DFT results

When Li3MgCr2Pd18 (space group I4mm) is calculated with PBEsol (remark: not the ground state), the formation energy is -0.20 eV/atom.